DFT results

## Zr4Al2CN in P-3m1, neutral aluminum-site vacancy (VAl), 32-atom cell, μ_i = μ_i(pure element)
PET-OMat-S (machine-learned potential) results
defect formation energy: 2.4 eV

## KLaFeTaO6 in P4mm, neutral oxygen-site vacancy (VO) (site 4 of 4), 30-atom cell, μ_i = μ_i(pure element)
r²SCAN results
remark: not the ground state; doubtful: it includes the strain energy of another functional's geometry
defect formation energy: 4.2 eV

## W2Mo2S5Se3 in P3m1, neutral sulfur-site vacancy (VS) (site 5 of 5), 36-atom cell, μ_i = μ_i(pure element)
r²SCAN+D3(BJ) results
defect formation energy: 3.7 eV

## RuIr2Si6 in P-3m1, neutral iridium-site vacancy (VIr), 36-atom cell, μ_i = μ_i(pure element)
r²SCAN results
remark: doubtful
defect formation energy: 2.6 eV

## IrCu5Al6 in Pmmm, neutral copper-site vacancy (VCu) (next to 8 Al, 5 Cu and 1 Ir), 24-atom cell, μ_i = μ_i(pure element)
r²SCAN results
defect formation energy: 0.2 eV

## GaAlO3 in R32, neutral O vacancy (site 1 of 2), 40-atom cell, from the pure elements
r²SCAN results
defect formation energy: 5.4 eV

## Ta4Zn5 in I4/mmm, neutral antisite tantalum on the zinc sublattice (TaZn) (14-fold site), 27-atom host supercell, Ta-rich regime
PBE results
defect formation energy: 0.8 eV

## SnSi2O6 in C2, neutral O vacancy (site 3 of 3), 36-atom cell, from the pure elements
SCAN results
remark: doubtful: it includes the strain energy of another functional's geometry
defect formation energy: 3.9 eV

## YScAlN3 in P1, neutral antisite scandium on the yttrium sublattice (ScY) (site 2 of 2), 24-atom cell, μ_i = μ_i(pure element)
LDA results
remark: doubtful: it includes the strain energy of another functional's geometry
defect formation energy: -0.6 eV

## MgO in Fm-3m, neutral Mg vacancy, 32-atom cell, O-rich
LAK results
remark: doubtful: it includes the strain energy of another functional's geometry
defect formation energy: 3.0 eV

## MoReS2Te2 in Imm2, neutral rhenium-site vacancy (VRe), 24-atom cell, μ_i = μ_i(pure element)
TPSS results
remark: doubtful: it includes the strain energy of another functional's geometry
defect formation energy: 2.2 eV

## ReAg2Cl6 in R-3, neutral rhenium-site vacancy (VRe), 36-atom cell, μ_i = μ_i(pure element)
rev-vdW-DF2 results
defect formation energy: 1.7 eV

## NaAlSi in Cmme, neutral Na interstitial, under -1% of biaxial strain in the (110) plane, 24-atom cell, from the pure elements
PBE results
defect formation energy: 1.2 eV

## Bi2InSbTe6, neutral Sb-on-Bi antisite (site 1 of 2) in a sheet, 20-atom cell, from the pure elements
PW91 results
remark: doubtful: it includes the strain energy of another functional's geometry
defect formation energy: 0.2 eV

## Ga2PAs in R3m, neutral phosphorus-site vacancy (VP) (site 1 of 2), 32-atom cell, μ_i = μ_i(pure element)
PET-MAD-S 1.6 (machine-learned potential) results
defect formation energy: 3.7 eV

## SnGe3Si8 in P1, neutral silicon-site vacancy (VSi) (site 4 of 8), 24-atom cell, μ_i = μ_i(pure element)
r²SCAN results
defect formation energy: 2.9 eV

## CsB3C5 in Amm2, neutral antisite carbon on the boron sublattice (CB) (next to 2 B and 1 C), 36-atom cell, μ_i = μ_i(pure element)
SevenNet-0 (machine-learned potential) results
remark: doubtful: it relaxed to a cell whose proportions differ from the given one's by over 8%
defect formation energy: -1.4 eV

## KCuH3 in I4/mcm, neutral copper-site vacancy (VCu), 30-atom cell, μ_i = μ_i(pure element)
PBE results
defect formation energy: 0.6 eV

## Mo4S2Se3Te3 in P3m1, neutral tellurium-site vacancy (VTe) (site 2 of 3), 36-atom cell, μ_i = μ_i(pure element)
rev-vdW-DF2 results
defect formation energy: 1.9 eV

## zinc blende SiGe, neutral antisite silicon on the germanium sublattice (SiGe), 32-atom host supercell, Si-rich regime
PBE results
remark: doubtful
defect formation energy: 0.0 eV

## CdZnSSe in P3m1, neutral antisite selenium on the sulfur sublattice (SeS) (next to 4 Zn), 32-atom cell, μ_i = μ_i(pure element)
SevenNet-l3i5 (machine-learned potential) results
defect formation energy: 0.0 eV

## Bi3As5 in R3m, neutral antisite bismuth on the arsenic sublattice (BiAs) (next to 3 Bi), 32-atom host supercell, Bi-rich regime
LDA results
remark: doubtful: it includes the strain energy of another functional's geometry
defect formation energy: 0.3 eV

## TaWMo2P4 in Cm, neutral phosphorus-site vacancy (VP) (next to 3 Mo and 3 W), 24-atom cell, μ_i = μ_i(pure element)
PBE results
defect formation energy: 3.1 eV

## Cu2AlGaS4 in P-3m1, neutral gallium-site vacancy (VGa), 32-atom cell, μ_i = μ_i(pure element)
AM05 results
remark: doubtful: it includes the strain energy of another functional's geometry
defect formation energy: 4.0 eV

## Al4P3Sb in Amm2, neutral P vacancy (site 1 of 2), 32-atom cell, from the pure elements
LAK results
remark: doubtful: it includes the strain energy of another functional's geometry
defect formation energy: 3.7 eV

## 211 MAX phase Zr2AlC, neutral zirconium-site vacancy (VZr), 32-atom cell, μ_i = μ_i(pure element)
PBEsol results
defect formation energy: 5.9 eV

## InAlSb2 in P-4m2, neutral In vacancy, 32-atom cell, from the pure elements
MACE-MPA-0 (machine-learned potential) results
defect formation energy: 1.4 eV

## MgCdPI in P3m1, neutral phosphorus-site vacancy (VP), 36-atom supercell, -1% in-plane biaxial strain, (0001)-oriented in the ordered crystal's frame, pure-element reservoirs
r²SCAN results
remark: doubtful: it includes the strain energy of another functional's geometry
defect formation energy: 2.1 eV

## Tl3AsSe3 (thallium arsenic selenide) in R3m, neutral native thallium interstitial (Tl_{i}), 28-atom cell, μ_i = μ_i(pure element)
LDA results
remark: doubtful: it includes the strain energy of another functional's geometry
defect formation energy: 0.3 eV

## massicot (plumbous oxide), neutral interstitial copper (Cu_{i}), 32-atom host supercell, Pb-rich regime
LDA results
remark: doubtful: it includes the strain energy of another functional's geometry
defect formation energy: 1.9 eV

## Mg3H4O5 in P-3m1, neutral oxygen-site vacancy (VO) (site 2 of 3), 48-atom cell, μ_i = μ_i(pure element)
PBE+D3(BJ) results
defect formation energy: 4.0 eV

## Hf2CO in R-3m, neutral oxygen-site vacancy (VO), 28-atom cell, μ_i = μ_i(pure element)
PBE results
remark: doubtful: it includes the strain energy of another functional's geometry
defect formation energy: 4.4 eV